Simulation summary

| crystal | space group | theory | result |
|---|---|---|---|
| MgGdSn | Pnma, No. 62 | PBE+U | largest spin moment on one atom 7.060 μB |
| PbSi2CGe2 | P3m1, No. 156 | rVV10 | density of states within about 0.2 eV of the Fermi level 0.260 states/eV per atom |